Computed values

At the rVV10 level, SnS2 (R-3m) (uniaxial strain ∥ [1-100]: +4.5%, transverse dimensions constant) shows a min. optical phonon freq. at Γ (imag. as negative) of 22.10 cm-1. At the PET-OMat-S (machine-learned potential) level, MoCaAsO6 (P312) shows a volume per atom of 12.9 Å^3/atom. At the r2SCAN level, AlZnAgTe3 (Cm) shows a min. optical phonon freq. at Γ (imag. as negative) of 35.26 cm-1. According to PBEsol, Ti2BiNaO6 (Imm2) (remark: without LO-TO splitting) has a top zone-centre optical mode of 796 cm-1. At the HSE06 level, L10 IrTa (uniaxial [100] strain of +0.5%) shows an average DOS within approximately ±0.2 eV of the Fermi level of 0.609 states/eV per atom, an average vF of 7.430 10⁵ m/s, an E(ε) − E(0) of 0.139 meV per atom and a σ_uniaxial (tensile > 0) of 1.452 GPa. According to HISS+SOC, Mo2SiGe3 (Cm) (remark: doubtful: the average over energy may be far from the value at the Fermi level itself, and can even change the other way) has an average DOS within approximately ±0.2 eV of the Fermi level of 0.050 states/eV per atom. According to LDA, InLa3S (Pm-3m) has a volume per atom of 31.3 Å^3/atom. At the r2SCAN level, La2HfZrO7 (Cm) (at 15 GPa) shows a total (electronic + ionic) dielectric constant of 21.9. According to HSE06, HfSrF6 (R-3m) has a calculated Eg (direct) of 9.026 eV. According to r2SCAN, ordered Al0.25Ga0.75O (C2) has a calculated Eg (direct) of 2.860 eV. At the HISS level, PtPd2Ga (Fmmm) shows a volume per atom of 14.7 Å^3/atom. According to r2SCAN, Zr4W (I4/m) has a mass per unit volume of 8.424 g/cm^3, an average nearest-neighbour interatomic distance of 2.856 Å, a unit cell dimension a of 7.928 Å, a length of lattice vector c of 3.442 Å and a ⟨d⟩ from the Zr site to its 14 NNs of 3.267 Å. At the PBEsol level, Ga2Zn2ScY (P-3m1) (remark: without LO-TO splitting) shows a top zone-centre optical mode of 239 cm-1. According to GFN1-xTB (tight binding), ordered In0.2Ga0.8N (R3m) has a volume per atom of 13.7 Å^3/atom. At the r2SCAN level, SnIn2AgAu2 (P-4m2) (biaxially strained by -2.25% in the (001) plane, cell otherwise fixed) (remark: without LO-TO splitting) shows a top zone-centre optical mode of 165 cm-1. At the r²SCAN-L level, Zr3C2N (I4/mmm) shows an average DOS within approximately ±0.2 eV of the Fermi level of 0.221 states/eV per atom.